niccolite (NiAs) / PBE (remark: doubtful) / average Fermi velocity: 5.320 10⁵ m/s
MnVAsSb (P3m1), at 6 GPa / PBEsol / mean density of states in a window of roughly ±0.2 eV centred on E<sub>F</sub>: 0.859 states/eV per atom / average Fermi velocity: 2.319 10⁵ m/s / spin polarisation of the electronic states near the Fermi level: -18.81 % / highest spin moment of any atom: 2.372 Bohr magnetons
LuSi<sub>2</sub>TaO<sub>8</sub> (I-4m2, #119) / PBEsol / elastic constant C<sub>33</sub>: 491.3 GPa / elastic constant C<sub>44</sub>: 99.91 GPa / Poisson's ratio (Hill): 0.297 / polycrystalline longitudinal sound velocity: 7.216 km/s / transverse sound velocity v<sub>t</sub> of the polycrystalline aggregate: 3.874 km/s / Debye temperature from elastic wave velocities: 582.8 K
InGaTe<sub>2</sub> (P-6m2, #187) / PBE+D3 / mean atomic volume: 34.1 Å³/atom
HgB2TiO6 (R-3), +1.5% biaxial strain in the (0001) plane / PBEsol / strain-induced change in total energy: 4.058 meV per atom / average in-plane normal stress (+ tensile, − compressive): 4.410 GPa
NaLiS<sub>2</sub> (P3m1, #156), +1.5% biaxial strain in the (0001) plane / HSE06@PBE / calculated minimum direct band gap: 2.342 eV
Zr<sub>3</sub>PtSi<sub>4</sub> (Pm, #6) / r2SCAN / mean density of states in a window of roughly ±0.2 eV centred on E<sub>F</sub>: 0.471 states/eV per atom
LiBiWO<sub>6</sub> (Imma, #74), on the lattice of LiSbWO6 / PBEsol / harmonic average of the effective mass of holes over crystal directions: 2.284 m_e
Fe<sub>4</sub>GeSi<sub>3</sub> (R3, #146), +2% biaxial strain in the (0001) plane / PBE (remark: doubtful: the gap is so narrow that the bands may be crossed or inverted) / calculated energy band gap: 0.12 eV
beta′-AgZn (Pm-3m, #221), +0.5% uniaxial strain along [111] / PBE / mean density of states in a window of roughly ±0.2 eV centred on E<sub>F</sub>: 0.250 states/eV per atom / average Fermi velocity: 14.02 10⁵ m/s / strain-induced change in total energy: 0.088 meV per atom / uniaxial stress (tension positive): 0.528 GPa
rock-salt TiN (Fm-3m, #225) / PBEsol / elastic constant C<sub>44</sub>: 168.4 GPa / Poisson's ratio (Hill): 0.230 / polycrystalline longitudinal sound velocity: 10.11 km/s / transverse sound velocity v<sub>t</sub> of the polycrystalline aggregate: 5.990 km/s / Debye temperature from elastic wave velocities: 937.6 K [observed: C44 = 163 GPa (cubic), Poisson's ratio = 0.25, longitudinal speed of sound = 9.4 km/s (Brillouin scattering), transverse speed of sound = 5.72 km/s (Brillouin scattering), Debye temperature = 636 K (B1, calorimetric, computed per mole of metal atoms, not per mole of all atoms, low-temperature specific heat)]
antifluorite Rb2S (Fm-3m) / LDA / formation energy: -1.14 eV/atom [observed: formation enthalpy = -83.2 kcal/mol (298 K)]